First-principles data

In experiments on LiHF2 (R-3m), the density is 2.22 g/cm³.
Q: What does r2SCAN give for LiHF2 in R-3m?
A: The crystal density is 2.30 g cm⁻³, the E_hull (compound itself excluded from the hull) is -34 meV per atom and the atomization energy per atom is 3.88 eV/atom.

Task: estimate the r²SCAN+rVV10 result for Zn14As2S17 in Cm.
Answer: crystal density 3.89 g cm⁻³, E_hull (compound itself excluded from the hull) 31 meV per atom and atomization energy per atom 3.31 eV/atom

Task: estimate the r2SCAN result for half-Heusler MgCuSn.
Answer: crystal density 5.33 g cm⁻³, atomization energy per atom 2.86 eV/atom and density of states at the Fermi energy 0.388 per eV per atom

Task: estimate the r²SCAN+rVV10 result for In2HfS5 in P-3m1.
Answer: crystal density 5.01 g cm⁻³, E_hull (compound itself excluded from the hull) 46 meV per atom and atomization energy per atom 4.53 eV/atom

Task: estimate the r2SCAN result for Ba5HgGe2 in I4/mcm.
Answer: crystal density 5.29 g cm⁻³ and atomization energy per atom 2.86 eV/atom

Task: estimate the PBEsol result for YAu2Si2 in I4/mmm.
Answer: crystal density 9.95 g cm⁻³ and density of states at the Fermi energy 0.24 per eV per atom

Q: What does r2SCAN give for ordered ZrSe1.5S0.5 in R-3m?
A: The crystal density is 4.81 g cm⁻³ and the atomization energy per atom is 5.27 eV/atom.

Q: What does r²SCAN+rVV10 give for Ruddlesden–Popper Cs2SnI2Cl2 in I4/mmm?
A: The crystal density is 4.06 g cm⁻³, the E_hull (compound itself excluded from the hull) is -8 meV per atom and the atomization energy per atom is 3.11 eV/atom.

Q: What does r2SCAN give for Th3Co2IrBe3 in P-62m?
A: The crystal density is 10.95 g cm⁻³, the E_hull (compound itself excluded from the hull) is 123 meV per atom, the atomization energy per atom is 5.36 eV/atom and the density of states at the Fermi energy is 0.70 per eV per atom.

Task: estimate the r2SCAN result for CaNb2O4 in Pbcm.
Answer: crystal density 5.47 g cm⁻³, E_hull (compound itself excluded from the hull) 17 meV per atom and atomization energy per atom 6.67 eV/atom

Task: estimate the r2SCAN result for LiMoN2 in R3m.
Answer: crystal density 5.65 g cm⁻³, E_hull (compound itself excluded from the hull) 41 meV per atom, atomization energy per atom 4.82 eV/atom and density of states at the Fermi energy 0.60 per eV per atom

Q: What does r2SCAN give for SrB2O4 in C2/c?
A: The crystal density is 3.35 g cm⁻³, the E_hull (compound itself excluded from the hull) is 10 meV per atom and the atomization energy per atom is 6.56 eV/atom.

Q: What does r²SCAN+D4 give for YSeCl in P2_1/m?
A: The crystal density is 3.77 g cm⁻³ and the E_hull (compound itself excluded from the hull) is 83 meV per atom.

Q: What does r2SCAN give for HfSiO in P4/nmm?
A: The crystal density is 9.51 g cm⁻³, the E_hull (compound itself excluded from the hull) is 353 meV per atom, the atomization energy per atom is 6.46 eV/atom and the density of states at the Fermi energy is 0.15 per eV per atom.

Task: estimate the r2SCAN result for ThAuGe in P3m1.
Answer: crystal density 12.07 g cm⁻³, E_hull (compound itself excluded from the hull) -91 meV per atom, atomization energy per atom 5.24 eV/atom and density of states at the Fermi energy 0.59 per eV per atom

Q: What does r2SCAN give for ScSnH in P-6m2?
A: The crystal density is 5.60 g cm⁻³, the E_hull (compound itself excluded from the hull) is -4 meV per atom, the atomization energy per atom is 3.82 eV/atom and the density of states at the Fermi energy is 0.22 per eV per atom.

Experiment gives Na3AlF6 (cryolite, P21/c) a density of 3 g/cm³.
Task: estimate the r2SCAN result for Na3AlF6 in R-3 (no spin).
Answer: crystal density 2.95 g cm⁻³ and atomization energy per atom 4.60 eV/atom

Q: What does PBEsol give for LaScSb in I4/mmm?
A: The crystal density is 6.12 g cm⁻³ and the density of states at the Fermi energy is 1.31 per eV per atom.

Q: What does r2SCAN give for HgHfF6 in R-3?
A: The crystal density is 6.30 g cm⁻³, the E_hull (compound itself excluded from the hull) is 44 meV per atom and the atomization energy per atom is 4.62 eV/atom.

Q: What does r2SCAN give for LiBiO2 in Ibam?
A: The crystal density is 7.17 g cm⁻³, the E_hull (compound itself excluded from the hull) is 6 meV per atom and the atomization energy per atom is 3.98 eV/atom.

Q: What does r2SCAN give for ThNi2B6 in Immm?
A: The crystal density is 8.18 g cm⁻³, the atomization energy per atom is 6.22 eV/atom and the density of states at the Fermi energy is 0.246 per eV per atom.

Task: estimate the PBE result for Hf2Ru3Sb2 in R3m.
Answer: crystal density 11.62 g cm⁻³, E_hull (compound itself excluded from the hull) -29 meV per atom and atomization energy per atom 6.06 eV/atom

Q: What does r2SCAN give for Li2ZrIn in Fm-3m?
A: The crystal density is 5.24 g cm⁻³, the atomization energy per atom is 2.92 eV/atom and the density of states at the Fermi energy is 0.41 per eV per atom.

Task: estimate the r2SCAN result for NaSbO2 in C2/c.
Answer: crystal density 4.75 g cm⁻³, E_hull (compound itself excluded from the hull) 13 meV per atom and atomization energy per atom 3.94 eV/atom

Task: estimate the PBE result for YPdGa in Pnma.
Answer: crystal density 7.36 g cm⁻³, E_hull (compound itself excluded from the hull) -62 meV per atom, atomization energy per atom 4.41 eV/atom and density of states at the Fermi energy 0.62 per eV per atom

Q: What does optB86b-vdW give for Ca3Cu2S2F4 in I4/mmm?
A: The crystal density is 4.03 g cm⁻³ and the E_hull (compound itself excluded from the hull) is 0 meV per atom.

Task: estimate the r2SCAN result for ZnPtTeO6 in P321.
Answer: crystal density 8.05 g cm⁻³ and E_hull (compound itself excluded from the hull) -20 meV per atom

Q: What does r2SCAN give for NaSn2P2 in R-3m?
A: The crystal density is 4.44 g cm⁻³, the E_hull (compound itself excluded from the hull) is -17 meV per atom and the density of states at the Fermi energy is 0.26 per eV per atom.

Q: What does r2SCAN give for Ru7GaSi5P in P2_12_12_1?
A: The crystal density is 8.51 g cm⁻³ and the atomization energy per atom is 5.86 eV/atom.

Q: What does PBEsol give for ReIrP in F-43m?
A: The crystal density is 15.75 g cm⁻³ and the density of states at the Fermi energy is 0.71 per eV per atom.

Task: estimate the r²SCAN+rVV10 result for ordered GeTe0.5Se0.5 in P2_1/c.
Answer: crystal density 5.55 g cm⁻³, E_hull (compound itself excluded from the hull) 9 meV per atom and atomization energy per atom 3.48 eV/atom

Task: estimate the r2SCAN result for Pd2Cd5Ga in I4/mcm.
Answer: crystal density 9.35 g cm⁻³, atomization energy per atom 2.24 eV/atom and density of states at the Fermi energy 0.272 per eV per atom